Simulation summary

With r2SCAN+rVV10, we obtain for BaCa2Se3 (space group P-3m1) an in-plane electron effective mass m*_ab of 0.41 mₑ and an electron effective mass m_e* along the c direction of 0.44 mₑ.
Calculations on Tl2NpGeSe4 (space group P2/m) with r2SCAN+rVV10 yield a m_e*[010] of 3.8 mₑ, an electron effective mass m_e* along the c direction of 4.5 mₑ and an effective mass of electrons normal to the (100) plane of 40 mₑ.
Calculations on CdCl6Mg2 (space group C2/m, #12) with r2SCAN+rVV10 yield an effective mass of electrons at an angle of 6° to the normal of the ab plane of 0.48 mₑ, a m_e*[010] of 0.49 mₑ and an electron effective mass along a direction 6° from [100] of 0.77 mₑ.
Calculations on Br5MnRbSr (space group C2/c, #15) with r2SCAN+U+rVV10 yield a m_e*[010] of 0.37 mₑ, a m_e* (14° from a*) of 0.38 mₑ and an electron effective mass at 14° from the c axis of 0.42 mₑ.
With r2SCAN+rVV10, we obtain for K3NaTe6Zr2 (space group C2/m, #12) an electron effective mass along a direction 2° from [100] of 1.1 mₑ, a m_e*[010] of 1.8 mₑ and an effective mass of electrons at an angle of 2° to the normal of the ab plane of 2.8 mₑ.
Calculations on H4Na2Zn (space group Pnma, #62) with DFT (r2SCAN) yield an electron effective mass m_e* along the c direction of 0.46 mₑ, an electron effective mass along a of 0.47 mₑ and a m_e*[010] of 2.0 mₑ.
Calculations on K2CuCdF6 (space group P4/mmm) with DFT (r2SCAN) yield an in-plane electron effective mass m*_ab of 18 mₑ and an electron effective mass m_e* along the c direction of 27 mₑ.
Calculations on Ba6Co25S27 (space group P-1, #2) with DFT (r2SCAN) yield an effective mass of electrons at an angle of 14° to [11−1] of 5.2 mₑ, an effective mass of electrons at an angle of 4° to [1−10] of 9.2 mₑ and an effective mass of electrons at an angle of 6° to [111] of 10 mₑ.
With r2SCAN+rVV10, we obtain for I2In (space group Pnna, #52) a m_e*[010] of 0.44 mₑ, an electron effective mass along a of 0.45 mₑ and an electron effective mass m_e* along the c direction of 0.48 mₑ.
Calculations on (NH4)2PO3F·H2O (space group P21/c) with r2SCAN+rVV10 yield a m_e*[010] of 0.54 mₑ, an electron effective mass along a of 0.55 mₑ and an electron effective mass perpendicular to the ab plane of 0.55 mₑ.
With DFT (r2SCAN), we obtain for Ba3CaNp2O9 (space group C2/m) a m_e*[010] of 7.6 mₑ and an electron effective mass along a of 13 mₑ.
Calculations on HgGeAsBr (space group P3m1) with r2SCAN+rVV10 yield an in-plane electron effective mass m*_ab of 0.32 mₑ and an electron effective mass m_e* along the c direction of 0.44 mₑ.